Calculated properties

the gas-phase ion-pair formation e⁻ + Ta(O)Me3 → TaMe3⁺ + O⁻ + e⁻
functional: B2GP-PLYP-D3(BJ)//ωB97X-D3(BJ)
remark: not checked against measurements
minimum energy thermochemically required for the reaction at 0 K: 13.58 eV

H⁻ formation from gaseous CF3CH2CHF2 by electron-induced ion-pair dissociation, leaving a rearranged CHF2CHCF3⁺ fragment, parent molecule: 1,1,1,3,3-pentafluoropropane
functional: B2GP-PLYP-D3(BJ)//ωB97X-D3(BJ)
remark: not checked against measurements
minimum energy thermochemically required for the reaction at 0 K: 12.96 eV

gas-phase ion-pair formation e⁻ + As(OEt) → As⁻ + OEt⁺ (rearranged) + e⁻
functional: r2SCAN-D4//ωB97X-D3(BJ)
remark: not checked against measurements
minimum energy thermochemically required for the reaction at 0 K: 8.23 eV

gas-phase DEA reaction AlCl2(OSiH3) + e⁻ → AlCl(OSiH3) + Cl⁻
functional: ωB97M-V//ωB97X-D3(BJ)
remark: not checked against measurements
minimum energy thermochemically required for the reaction at 0 K: 1.50 eV

gas-phase DEA reaction B2Br4 + e⁻ → BBr2BBr + Br⁻, parent molecule: diboron tetrabromide
functional: ωB97M-V//ωB97X-D3(BJ)
remark: not checked against measurements
minimum energy thermochemically required for the reaction at 0 K: 0.59 eV

gas-phase ion-pair formation e⁻ + WF6(SMe2) → WF6⁻ + Me2S⁺ + e⁻
functional: ωB97M-V//ωB97X-D3(BJ)
remark: not checked against measurements
minimum energy thermochemically required for the reaction at 0 K: 5.52 eV

gas-phase dissociative ionization e⁻ + Ru(NMe2) → Ru + NMe2⁺ + 2 e⁻
functional: CCSD(T)//ωB97X-D3(BJ)
remark: not checked against measurements; an atom's spin-orbit lowering may be too small; a ground state's spin is unsure; the ion is taken intact, though it has a lower isomer
minimum energy thermochemically required for the reaction at 0 K: 11.24 eV

process MnH(CO)2(g) + e⁻ → Mn(CO)2(g) + H⁺(g) + 2e⁻
functional: ωB97M-V//ωB97X-D3(BJ)
remark: not checked against measurements; a ground state's spin is unsure
minimum energy thermochemically required for the reaction at 0 K: 16.19 eV

dissociative (e,2e) ionization of gas-phase Mo(C6H6)(CO)2 to C6H6⁺ and neutral Mo(CO)2
functional: r2SCAN-D4//ωB97X-D3(BJ)
remark: not checked against measurements; a ground state's spin is unsure
minimum energy thermochemically required for the reaction at 0 K: 11.85 eV

the gas-phase dissociative ionization e⁻ + chd → C6H7⁺ (SMILES [CH]1C=CC=CC1) + H + 2 e⁻, parent molecule: 1,3-cyclohexadiene
functional: CCSD(T)//ωB97X-D3(BJ)
minimum energy thermochemically required for the reaction at 0 K: 10.01 eV

gas-phase ion-pair formation e⁻ + SiMeF3 → SiF3⁻ + CH3⁺ + e⁻
functional: CCSD(T)//ωB97X-D3(BJ)
remark: not checked against measurements
minimum energy thermochemically required for the reaction at 0 K: 11.79 eV

gas-phase dissociative ionization e⁻ + GaEt2 → GaEt⁺ + C2H5 + 2 e⁻
functional: CCSD(T)//ωB97X-D3(BJ)
remark: not checked against measurements
minimum energy thermochemically required for the reaction at 0 K: 8.70 eV